Computed values

pyrochlore La2Hf2O7 (space group Fd-3m) (temperature: 300) was studied in r2SCAN, where its c-axis lattice thermal conductivity at 300 K from the Boltzmann transport equation with r2SCAN equals 2.95 W/m·K.